Calculated properties

[r2SCAN+D3(BJ)] orthorhombic SrAl₂O₄ (Ama2, orthorhombic), N substituting for O (site 1 of 3), doped with 3.12% nitrogen: theoretical HOMO-LUMO energy gap ΔEHL = 1.394 eV
[GGA-PBEsol] orthorhombic InSbO₄ (Cmmm, orthorhombic): volume per atom = 12.4 Å3/atom
[r²SCAN] tetragonal Ru₃NiAl₄ (I4/mmm, tetragonal), Mn substituting for Ni, sublattice concentration 1/4: electronic density of states near the Fermi level (within about 0.4 eV) = 0.415 states/eV per atom, spin polarization near the Fermi level = -7.81 %, net magnetic moment of the simulation cell (spin only) = 3.69 μ_B, maximum spin magnetic moment on a single atom = 3.377 μ_B
[r²SCAN] tetragonal W₃Cr₂ (P4/mmm, tetragonal), (101) surface, 11.9 Å thick film: electronic density of states near the Fermi level (within about 0.2 eV) = 0.658 states/eV per atom, spin polarization near the Fermi level = 4.24 %, maximum spin magnetic moment on a single atom = 3.269 μ_B
[r²SCAN] tetragonal CaRhSiN (P4/nmm, tetragonal), (100) surface, 3.9 Å thick film: E_vac − E_CBM = 3.36 eV
[r²SCAN] trigonal Rb₂NbF₆ (P-3m1, trigonal), O substituting for F, sublattice concentration 1/18 (remark: doubtful: the cells may differ in a second way, such as a distortion that only some of them made, so their differences needn't come from the stated change): a-axis lattice constant = 6.246 angstrom, c lattice constant = 4.520 angstrom, relative change in volume per atom = 1.500 %
[GGA-PBEsol] cubic Ni₄AgS₈ (F-43m, cubic), (001) surface, 14.4 Å thick film: WF = 5.54 eV
[r2SCAN+rVV10] cubic InGa₂ (Fd-3m, cubic), Hg substituting for In, sublattice concentration 1/8 (remark: doubtful): substitutional energy = 0.07 eV
[r²SCAN] monoclinic TaNb₃Al₁₂ (P2/m, monoclinic), neutral Al-site vacancy (site 2 of 6), supercell size: 32 atoms: average outward displacement of the defect's nearest neighbors = -0.047 angstrom, greatest distance moved by any host atom = 0.113 angstrom
[r²SCAN] orthorhombic Ti₃B₃N (Cmcm, orthorhombic), (001) surface, 7.5 Å thick film: WF = 3.85 eV
[vdW-DF-C09] hexagonal Ti₂Si₃ (P6₃/mmc, hexagonal), W substituting for Ti, sublattice concentration 1/16 (remark: doubtful: it includes the strain energy of another functional's geometry): substitutional energy = 1.26 eV
[HSE] CsH4AlO2F4 (C2/c), neutral H vacancy (site 2 of 2), 24-atom cell: theoretical widest gap in the density of states around EF = 4.920 eV, theoretical HOMO-LUMO energy gap ΔEHL = 3.529 eV, net magnetic moment of the simulation cell (spin only) = 1 μ_B
[HSEsol] rhombohedral BaBiO₃, (11-20) surface, 9.3 Å thick film (remark: doubtful: it includes the strain energy of another functional's geometry): surface energy σ = 0.60 J m-2
[r²SCAN] monoclinic Rb₂Na₂ThO₄ (C2/m, monoclinic), Ca substituting for Na, sublattice concentration 1/6: substitutional energy = -1.25 eV
[DFT-LDA] In4AlP3Sb2 (Imm2) (remark: doubtful: it includes the strain energy of another functional's geometry): heat of formation = -0.16 eV per atom
[r2SCAN+D3(BJ)-ATM+SOC] V₂CSn MAX phase, (11-20) surface, 7.7 Å thick film: WF = 4.09 eV